{"compound": "Al4Co5Re", "space_group": "P4/mmm", "method": "r²SCAN", "bulk modulus [GPa]": 187}
{"compound": "Ba8Bi8Ca7CdLa8O48", "space_group": "C2/m", "method": "r2SCANh", "theoretical band gap [eV]": 3.42}